AlSn4 (001) surface [Ccce, orthorhombic], 9.9 Å film | HSE06 hybrid DFT (remark: doubtful: it includes the strain energy of another functional's geometry) | surface energy 0.41 J/m²
V11Co (001) surface [Immm, orthorhombic], 18.4 Å film | DFT (PBEsol) | density of states within about 0.2 eV of the Fermi level 1.283 states/eV per atom
Pt2PdGe4 (10-11) surface [R-3m, rhombohedral], 10.2 Å film | DFT (PBEsol) | surface energy 0.91 J/m²
Cs2KIrO6 [Fm-3m, cubic], sulfur dopant on an oxygen site, 1 in 24 | HSE06 hybrid DFT (remark: doubtful) | computed widest gap near the Fermi level 0.529 eV